monoclinic C$_9$H$_3$Cl$_2$NO$_2$S (C2/c) was studied in HSE06+D3, where its shortest bond length from C to its first coordination sphere equals 1.076 Å and its longest C–neighbour distance in the first coordination sphere equals 1.415 Å.